First-principles data

At the r2SCAN level, an O atom (bonded to 4 In; 3.71 Å from the defect) at an O vacancy with one H 2.1 Å away (charge -1; as H on metal; the missing O was bonded to 3 In; the metals nearest to the vacant site are In at 1.6 Å, In at 1.8 Å, In at 2.1 Å, In at 3.6 Å and In at 3.8 Å) in non-crystalline In2O3 (remark: such values missed their lab check; a learned potential made the glass; it may ionize in a larger cell; metals trap two of the electrons, and in HSE06 such forms are almost never as stable as charge +1; the sign means little, as η is near 1) shows a C_Q(¹⁷O) of -3.02 MHz and an EFG asymmetry parameter η of 0.93. At the HSE06 on r2SCAN geometries level, an O atom (bonded to 3 In and 1 Zn; 3.92 Å from the defect) at interstitial H (charge +1; as a hydroxyl; nearest metals Zn at 2.2 Å, In at 2.6 Å, In at 2.7 Å, In at 2.7 Å and In at 2.9 Å) in amorphous In-Zn mixed oxide with a molar In-to-Zn ratio of 1:1 (remark: such values missed their lab check; a learned potential made the glass) shows a C_Q(¹⁷O) of -1.71 MHz. According to HSE06 on r2SCAN geometries, an O atom (bonded to 3 In and 1 Zn; 3.33 Å from the defect) at an O vacancy (charge 0; the missing O was bonded to 3 In; nearest metals In at 1.4 Å, In at 2.1 Å, In at 2.2 Å, Ga at 3.1 Å and Zn at 3.3 Å) in amorphous In-Ga-Zn-O (In:Ga:Zn = 2:3:1) (remark: such values missed their lab check; a learned potential made the glass) has a C_Q(¹⁷O) of -2.68 MHz. According to LAK on r2SCAN geometries, an O atom (bonded to 1 In and 3 Zn; 3.35 Å from the defect) at interstitial H (charge +1; as a hydroxyl; nearest metals Zn at 2.4 Å, Zn at 2.4 Å, Zn at 2.5 Å, Zn at 2.6 Å and In at 2.8 Å) in amorphous In-Zn mixed oxide with a molar In-to-Zn ratio of 1:2 (remark: such values missed their lab check; a learned potential made the glass; the sign means little, as η is near 1) has a C_Q(¹⁷O) of -2.02 MHz. According to HSE06 on r2SCAN geometries, an O atom (bonded to 1 In and 2 Ga at 1.80 to 2.23 Å) in amorphous In-Ga mixed oxide with a molar In-to-Ga ratio of 1:5 (pristine structure from quench run 4) (remark: such values missed their lab check; a learned potential made the glass) has a C_Q(¹⁷O) of 5.29 MHz. According to r2SCAN, an O atom (bonded to 3 Ga at 1.83 to 1.98 Å) in amorphous Ga-Zn oxide (Ga:Zn = 5:1) (defect-free, quenched sample 6) (remark: such values missed their lab check; a learned potential made the glass) has a C_Q(¹⁷O) of 4.66 MHz and an EFG asymmetry parameter η of 0.50. According to HSE06 on r2SCAN geometries, an O atom (bonded to 2 Ga and 2 Zn at 1.93 to 2.16 Å) in amorphous In-Ga-Zn-O (In:Ga:Zn = 1:2:1) (pristine structure from quench run 5) (remark: such values missed their lab check; a learned potential made the glass) has a C_Q(¹⁷O) of -1.10 MHz. According to LAK on r2SCAN geometries, an O atom (bonded to 2 In and 1 Ga; 3.44 Å from the defect) at interstitial H (charge -1; as a hydroxyl; nearest metals Ga at 2.3 Å, Ga at 2.5 Å, Ga at 2.6 Å, Zn at 2.6 Å and In at 2.6 Å) in amorphous In-Ga-Zn oxide (In:Ga:Zn = 2:1:2) (remark: such values missed their lab check; a learned potential made the glass; metals trap two of the electrons, and in HSE06 such forms are almost never as stable as charge +1; includes a lasting rearrangement of the glass) has a C_Q(¹⁷O) of 4.61 MHz. According to r2SCAN, an O atom (bonded to 2 In and 2 Zn at 2.01 to 2.28 Å) in amorphous In-Zn mixed oxide with a molar In-to-Zn ratio of 1:3 (pristine structure from quench run 5) (remark: such values missed their lab check; a learned potential made the glass) has a C_Q(¹⁷O) of -1.56 MHz and an EFG asymmetry parameter η of 0.80. At the r2SCAN level, an O atom (bonded to 1 In and 3 Ga; 2.68 Å from the defect) at interstitial H (charge -1; as a hydroxyl; nearest metals Ga at 2.4 Å, Ga at 2.4 Å, Ga at 2.5 Å, Ga at 2.7 Å and In at 2.9 Å) in amorphous In-Ga mixed oxide with a molar In-to-Ga ratio of 1:2 (remark: such values missed their lab check; a learned potential made the glass; metals trap two of the electrons, and in HSE06 such forms are almost never as stable as charge +1; includes a lasting rearrangement of the glass) shows a C_Q(¹⁷O) of -1.78 MHz and an EFG asymmetry parameter η of 0.84. At the HSE06 on r2SCAN geometries level, an O atom (bonded to 3 In; 2.82 Å from the defect) at an O vacancy holding one H (charge -1; as H on metal; the missing O was bonded to 2 In and 1 Ga; nearest metals In at 1.9 Å, In at 2.0 Å, Ga at 2.8 Å, In at 3.4 Å and In at 3.4 Å) in amorphous In-Ga mixed oxide with a molar In-to-Ga ratio of 2:1 (remark: such values missed their lab check; a learned potential made the glass; it may ionize in a larger cell; metals trap two of the electrons, and in HSE06 such forms are almost never as stable as charge +1; includes a lasting rearrangement of the glass) shows a C_Q(¹⁷O) of 3.11 MHz. At the LAK on r2SCAN geometries level, an O atom (bonded to 4 Zn; 3.41 Å from the defect) at an O vacancy (charge +2; the missing O was bonded to 1 Ga and 2 Zn; nearest metals Zn at 1.7 Å, Ga at 2.6 Å, Zn at 3.1 Å, Zn at 3.2 Å and Ga at 3.3 Å) in amorphous Ga-Zn mixed oxide with a molar Ga-to-Zn ratio of 1:2 (remark: such values missed their lab check; a learned potential made the glass) shows a C_Q(¹⁷O) of -2.26 MHz. At the LAK on r2SCAN geometries level, an O atom (bonded to 2 Ga and 1 Zn; 3.86 Å from the defect) at an O vacancy (charge 0; the missing O was bonded to 2 Ga and 1 Zn; nearest metals Ga at 1.3 Å, Ga at 1.5 Å, Zn at 3.1 Å, Ga at 3.9 Å and In at 3.9 Å) in amorphous InGaZnO4 of low density (5.24 g/cm³) (remark: such values missed their lab check; a learned potential made the glass) shows a C_Q(¹⁷O) of 4.95 MHz. According to r2SCAN, an O atom (bonded to 2 Ga and 1 Zn; 2.80 Å from the defect) at an O vacancy holding one H (charge +1; as H on metal; the missing O was bonded to 2 Ga and 1 Zn; nearest metals Ga at 2.1 Å, Zn at 2.4 Å, Ga at 2.5 Å, Ga at 2.6 Å and Zn at 3.2 Å) in amorphous Ga-Zn mixed oxide with a molar Ga-to-Zn ratio of 2:1 (remark: such values missed their lab check; a learned potential made the glass) has a C_Q(¹⁷O) of 5.85 MHz and an EFG asymmetry parameter η of 0.80. At the r2SCAN level, an O atom (bonded to 3 Ga and 1 Zn; to 2 Ga and 1 Zn without the defect; 2.44 Å from the defect) at an O vacancy holding two H (charge 0; as two H on metals; the missing O was bonded to 2 Ga and 1 Zn; nearest metals Ga at 1.8 Å, Ga at 1.9 Å, Zn at 2.4 Å, Zn at 2.6 Å and Ga at 3.4 Å) in amorphous Ga-Zn oxide (Ga:Zn = 1:1) (remark: such values missed their lab check; a learned potential made the glass; includes a lasting rearrangement of the glass) shows a C_Q(¹⁷O) of 2.73 MHz and an EFG asymmetry parameter η of 0.54. At the HSE06 on r2SCAN geometries level, an O atom (bonded to 3 In; 3.30 Å from the defect) at interstitial H (charge +1; as a hydroxyl; nearest metals In at 2.7 Å, Zn at 2.7 Å, In at 2.8 Å, In at 2.9 Å and In at 3.2 Å) in amorphous In-Zn mixed oxide with a molar In-to-Zn ratio of 5:1 (remark: such values missed their lab check; a learned potential made the glass; includes a lasting rearrangement of the glass) shows a C_Q(¹⁷O) of 5.11 MHz. At the r2SCAN level, an O atom (bonded to 2 Ga and 1 Zn; to 3 Ga without the defect; 3.90 Å from the defect) at interstitial H (charge +1; as a hydroxyl; nearest metals Zn at 2.5 Å, Ga at 2.6 Å, In at 2.6 Å, Ga at 2.8 Å and Ga at 2.8 Å) in amorphous In-Ga-Zn oxide (In:Ga:Zn = 1:4:1) (remark: such values missed their lab check; a learned potential made the glass; includes a lasting rearrangement of the glass) shows a C_Q(¹⁷O) of 4.98 MHz and an EFG asymmetry parameter η of 0.49. At the LAK on r2SCAN geometries level, an O atom (bonded to 2 Ga and 2 Zn; 2.23 Å from the defect) at an O vacancy with one H 3.9 Å away (charge -1; as H on metal; the missing O was bonded to 1 Ga and 3 Zn; the metals nearest to the vacant site are Ga at 1.6 Å, Zn at 1.6 Å, Ga at 2.0 Å, Ga at 3.2 Å and Ga at 3.3 Å) in amorphous In-Ga-Zn oxide (In:Ga:Zn = 1:3:2) (remark: such values missed their lab check; a learned potential made the glass; it may ionize in a larger cell; metals trap two of the electrons, and in HSE06 such forms are almost never as stable as charge +1) shows a C_Q(¹⁷O) of 3.48 MHz. According to HSE06 on r2SCAN geometries, an O atom (bonded to 3 In and 1 Ga; 2.42 Å from the defect) at interstitial H (charge -1; as H on metal; nearest metals In at 1.9 Å, In at 2.1 Å, Ga at 2.3 Å, Ga at 2.6 Å and In at 2.8 Å) in amorphous In-Ga-Zn-O (In:Ga:Zn = 10:1:1) (remark: such values missed their lab check; a learned potential made the glass; usually not the lowest form at this charge) has a C_Q(¹⁷O) of -4.01 MHz. At the r2SCAN level, an O atom (bonded to 1 In, 1 Ga and 1 Zn; 2.92 Å from the defect) at an O vacancy holding one H (charge -1; as H on metal; the missing O was bonded to 2 In and 1 Ga; nearest metals Ga at 2.0 Å, In at 2.4 Å, In at 2.4 Å, Zn at 3.1 Å and Ga at 3.1 Å) in amorphous In-Ga-Zn-O (In:Ga:Zn = 2:1:3) (remark: such values missed their lab check; a learned potential made the glass; it may ionize in a larger cell; metals trap two of the electrons, and in HSE06 such forms are almost never as stable as charge +1; includes a lasting rearrangement of the glass) shows a C_Q(¹⁷O) of 5.58 MHz and an EFG asymmetry parameter η of 0.41. At the LAK on r2SCAN geometries level, an O atom (bonded to 3 In; 3.00 Å from the defect) at an O vacancy (charge +2; the missing O was bonded to 2 In and 1 Zn; nearest metals In at 2.3 Å, Zn at 2.4 Å, In at 2.6 Å, Zn at 2.9 Å and In at 3.1 Å) in amorphous In-Ga-Zn oxide (In:Ga:Zn = 4:1:1) (remark: such values missed their lab check; a learned potential made the glass) shows a C_Q(¹⁷O) of 5.95 MHz. According to r2SCAN, an O atom (bonded to 1 In and 2 Ga; 2.81 Å from the defect) at interstitial H (charge -1; as a hydroxyl; nearest metals In at 2.6 Å, Ga at 2.7 Å, In at 2.8 Å, Ga at 2.8 Å and In at 2.8 Å) in amorphous In-Ga-Zn-O (In:Ga:Zn = 2:2:1) (remark: such values missed their lab check; a learned potential made the glass; metals trap two of the electrons, and in HSE06 such forms are almost never as stable as charge +1; includes a lasting rearrangement of the glass) has a C_Q(¹⁷O) of 5.16 MHz and an EFG asymmetry parameter η of 0.47. According to HSE06 on r2SCAN geometries, an O atom (bonded to 1 In and 3 Ga at 1.97 to 2.51 Å) in amorphous In-Ga oxide (In:Ga = 1:1) (defect-free, quenched sample 8) (remark: such values missed their lab check; a learned potential made the glass) has a C_Q(¹⁷O) of 4.10 MHz. At the r2SCAN level, an O atom (bonded to 4 Zn; 3.46 Å from the defect) at interstitial H (charge -1; as H on metal; nearest metals Zn at 1.7 Å, Zn at 1.7 Å, Zn at 1.9 Å, Zn at 3.1 Å and Zn at 3.2 Å) in amorphous In-Zn oxide (In:Zn = 1:5) (remark: such values missed their lab check; a learned potential made the glass; usually not the lowest form at this charge; the sign means little, as η is near 1) shows a C_Q(¹⁷O) of -2.13 MHz and an EFG asymmetry parameter η of 0.96.